Calculated properties

Q: What does ωB97M-V//r2SCAN+rVV10 give for MoO2Cl2 on GaN(0001), top Ga atoms three-quarters NH2-terminated and one-quarter NH3-terminated (coverage 0.95 per nm², intact) (remark: not checked against measurements; the slab has an unscreened polarization field)?
A: The adsorption energy, negative when adsorption is favourable is -0.60 eV.

Task: estimate the PBEsol result for the band of the antisymmetric C-H stretch of CH3 bonded to Si (2 modes per cell) at the reacting site before the step SiH2CH3* → SiH* + CH4(g) (at two bonded surface atoms (Si-SiH2CH3 and Si-H)) on otherwise H-terminated Si(110) (1.3 nm² cell).
Answer: intensity-weighted mean harmonic frequency 3045 cm⁻¹